We ran HSE06 on ordered CuAl0.5Ga0.5O2 (space group #187) (superlattice period 2 + 2) (remark: doubtful: two programs disagree under PBEsol) and found that its hole mass (harmonic mean over directions) is 2.938 m_e.

We ran r2SCAN on FrKAg2Te2 (space group #164) and found that its hole mass (harmonic mean over directions) is 0.177 m_e, its shear modulus (Hill average) is 14.94 GPa, its Young's modulus (Hill average) is 37.57 GPa, its elastic constant C11 is 64.97 GPa, its elastic constant C12 is 27.84 GPa and its elastic constant C13 is 11.62 GPa.

We ran PBEsol on BaLaCuSe3 (space group P21/m) and found that its hole mass (harmonic mean over directions) is 1.220 m_e.

When Bi2VSbO8 (space group #13) (superlattice period 2 + 2) is calculated with r2SCAN, the hole mass (harmonic mean over directions) is 1.704 m_e.

We ran PBEsol on ordered BiTa0.5Nb0.5O4 (space group #2) (superlattice period 2 + 2) and found that its hole mass (harmonic mean over directions) is 0.881 m_e.

We ran r2SCAN on Cs2MnCdBr6 (space group P-6m2) (2 + 2 superlattice) (remark: not the ground state; doubtful) and found that its hole mass (harmonic mean over directions) is 1.704 m_e.

When MgPbP2 (space group #122) is calculated with r2SCAN, the hole mass (harmonic mean over directions) is 0.213 m_e.

We ran PBEsol on cesium tin iodide (space group #160) (remark: doubtful: the k-mesh, or the interpolation on it, may be too coarse) and found that its hole mass (harmonic mean over directions) is 0.065 m_e.

When ordered Hg0.5Zn0.5S (space group #8) is calculated with PBEsol, the hole mass (harmonic mean over directions) is 0.178 m_e.

We ran PBEsol on LiLa2AuO2Te2 (space group P-4m2) and found that its hole mass (harmonic mean over directions) is 0.364 m_e.

When Ag2ScInS4 (space group P2221) (2 + 2 superlattice) is calculated with r2SCAN (remark: doubtful), the hole mass (harmonic mean over directions) is 1.996 m_e.

We ran AM05 on ordered Sr0.5Ca0.5O (space group #166) (superlattice period 1 + 1) and found that its hole mass (harmonic mean over directions) is 0.837 m_e, its shear modulus (Hill average) is 67.59 GPa, its Young's modulus (Hill average) is 165.6 GPa, its Poisson's ratio (Hill average) is 0.225, its longitudinal speed of sound in a polycrystal is 6.645 km/s and its transverse speed of sound in a polycrystal is 3.959 km/s.